We ran r2SCAN+D3(BJ) on an atomically thin sheet of Br1 O1 Sc1 in Pmmn (3 layers) and found that its avg. NN distance rNN is 2.266 Å.

We ran HSE on a (001) slab of Co1 Ge1 Mo1 (about 14 Å thick (on the ordered crystal's own axes)) and found that its computed electronic band gap is 0.00 eV.

We ran DFT-LDA on a neutral Te vacancy (site 1 of 3) in Ga8 S1 Se4 Te3 in Pm (32-atom cell, from the pure elements) (remark: doubtful: it includes the strain energy of another functional's geometry) and found that its defect formation energy is 2.45 eV.

When the neutral Cu interstitial in galena (PbS) (32-atom cell) is calculated with r²SCAN, the greatest distance moved by any host atom is 0.305 Å.

When Cd2 Hg1 S5 Zn2 in Cm is calculated with HSEsol, the computed electronic band gap is 1.83 eV.

We ran DFT-LDA on C1 F1 Sr1 in C2/m and found that its softest optical mode frequency at q = 0 (negative if unstable) is 84.03 cm^-1.

We ran DFT-LDA on Ge2 Mn1 Zr1 (100) in P4/nmm (11.2 Å film) (remark: doubtful) and found that its spin polarization ratio near the Fermi energy is -10.78 %.

We ran GGA-PBEsol on Y substituting for Nb in NbW2 in Fd-3m (1 in 8) and found that its ΔE_sub is -0.09 eV.

When a substitutional P impurity at the Se site in O1 Se1 Te1 in P2₁/m (1 in 8) is calculated with GGA-PBEsol (remark: doubtful: it includes the strain energy of another functional's geometry), the ΔE_sub is 1.60 eV.

When a neutral Au vacancy in Au4 Ca3 La1 in Im3̄m (32-atom cell) is calculated with WC, the DOS near EF (about ±0.4 eV) is 0.687 states/eV per atom.

We ran EV93 on a substitutional F impurity at the N site (site 1 of 3) in C1 Hf6 N6 V1 in I4/mmm (16.7% F) and found that its DOS near EF (about ±0.4 eV) is 0.349 states/eV per atom.

We ran GGA-PBEsol on Cu substituting for Si (6-fold site) in BaSi4O9 in P-6c2 (1 in 8) and found that its net μ_spin per cell is 1 μ_B and its maximum atom-resolved spin moment is 0.519 μ_B.

We ran rev-vdW-DF2 on Pt1 Sr1 Zn1 (100) in P4/nmm (8.7 Å film) (remark: doubtful) and found that its DOS near EF (about ±0.2 eV) is 0.385 states/eV per atom.

We ran MACE-MPA-0+D3(BJ) (machine-learned potential) on Br4 Cs1 Cu2 Li1 in I222 and found that its Voigt–Reuss–Hill shear modulus is 3.97 GPa, its polycrystalline Young's modulus (Hill) is 10.70 GPa, its Poisson's ratio (Voigt–Reuss–Hill average) is 0.347, its polycrystalline longitudinal sound velocity is 2.087 km/s, its shear sound speed (polycrystalline) is 1.011 km/s and its θD from elastic constants is 107.3 K.

When Al3 Au1 La2 Pd4 in P4̄m2 is calculated with r²SCAN, the DOS near EF (about ±0.4 eV) is 0.584 states/eV per atom.

We ran TM on B2 C1 Ni1 Rh1 Y1 (100) in I4̄m2 (3.6 Å film) and found that its workfunction is 4.06 eV.

We ran r²SCAN on Hg3 Se4 Zn1 in Cm and found that its mass density is 7.367 g/cm3, its avg. NN distance rNN is 2.563 Å, its unit cell dimension a is 15.86 Å, its unit-cell parameter b is 4.260 Å, its cell parameter along the c axis is 7.396 Å and its cell angle beta (conventional cell) is 117.5 °.

We ran optB86b-vdW on the neutral H interstitial in 6R-CaSi₂ in R3̄m (24-atom cell) (remark: doubtful) and found that its DOS near EF (about ±0.4 eV) is 0.249 states/eV per atom.

We ran DFT-LDA on Bi4 Ni1 (101) in P4/nbm (9.0 Å film) (remark: doubtful: it includes the strain energy of another functional's geometry) and found that its γ_surf is 0.57 J/m².

We ran BEEF-vdW on a substitutional Cd impurity at the Mg site in Hf1 Ir2 Mg1 in P4/mmm (1 in 8) and found that its ΔE_sub is 1.16 eV.

When a substitutional Zr impurity at the Ti site in Cu2 Rb2 S4 Ti1 in P4₂/mcm (1 in 4) is calculated with r2SCAN+rVV10, the ΔE_sub is 0.10 eV.

We ran OFR2 on Ag1 Pd2 Ti2 in P4/mbm (remark: doubtful: it includes the strain energy of another functional's geometry) and found that its formation energy per atom is -0.38 eV atom⁻¹.

We ran MACE-MPA-0 (machine-learned potential) on Pt3 W1 in I4/mmm and found that its average volume per atom is 15.5 Å^3/atom.

When Ge2 Si1 Sn1 (110) in Imm2 (11.8 Å film, hydrogen-capped) is calculated with r²SCAN, the EA is 3.46 eV.

We ran rVV10 on a sheet of InGa2TeSe2 in Cm (2 layers) (remark: doubtful) and found that its ionization energy is 5.18 eV.

We ran HSE on Al1 Ta1 Ti1 (101̄0) in P6₃/mmc (7.9 Å film) and found that its workfunction is 3.94 eV.

We ran DFT-LDA on Cu2 Mo1 Ni1 (110) in P4mm (7.3 Å film) and found that its workfunction is 4.74 eV.

We ran GGA-PBEsol on the (100) surface of HfCuSiAs in P4/nmm (7.2 Å film) and found that its DOS near EF (about ±0.2 eV) is 0.491 states/eV per atom.

When the (010) surface of Ti5Nb in Amm2 (9.8 Å film) is calculated with BEEF-vdW, the workfunction is 3.53 eV.

We ran r²SCAN on a substitutional vanadium impurity at the Y site in Ca1 O4 Y2 in Fd3̄m (1 in 16) and found that its net μ_spin per cell is 2 μ_B and its maximum atom-resolved spin moment is 1.698 μ_B.

We ran PBEsol+DMFT on Ta3Cr5N4 in P4mm and found that its largest lasting magnetic moment of any d shell in the paramagnetic regime is 2.353 μ_B and its largest unscreened (instantaneous) d-shell local moment is 2.845 μ_B.

We ran r²SCAN on a substitutional Pt impurity at the Mo site in wolframite-type NiMoO₄ (1 in 4) and found that its net μ_spin per cell is 6 μ_B and its maximum atom-resolved spin moment is 1.398 μ_B.